First-principles data

Si(100)-(2×1) with one OH and one H on each dimer, all OH on the same side of the dimer row, one impact of a neutral 25 eV Ar atom, incident along the normal, aimed at a point 0.1 Å from the highest Si atom, on a line that passes 0.97 Å from H 2.0 Å above the top and 0.73 Å from O 1.5 Å above the top, slab at 0 K, at the moment of the greatest force on the projectile / r2SCAN+rVV10 on r2SCAN geometries (remark: not checked against measurements; one trajectory, not a mean) / potential energy V (zero for the slab at rest with the projectile far away) 7.03 eV
rearranged amorphous Si3N4 with F and NH, one impact of a neutral 50 eV Ar atom, incidence along the surface normal, lateral distance 0.33 Å to the H atom 1.0 Å below the top and 0.78 Å to the N atom 1.8 Å below the top, slab temperature 0 K, at peak projectile force / PBEsol on r2SCAN geometries (remark: not checked against measurements; one trajectory, not a mean; a learned potential made the glass) / potential energy V (zero for the slab at rest with the projectile far away) 10.63 eV
hydroxylated monoclinic HfO2(-111), with 2.3 terminal OH and 2.3 bridging OH per nm², after adding 3.1 HF per nm², one impact of a neutral 25 eV Ar atom, incidence along the surface normal, lateral distance 0.31 Å to the Hf atom 2.1 Å below the top and 1.68 Å to the O atom 1.6 Å below the top, slab temperature 0 K, at peak projectile force / DFT (r2SCAN) (remark: not checked against measurements; one trajectory, not a mean) / potential energy V (zero for the slab at rest with the projectile far away) 20.81 eV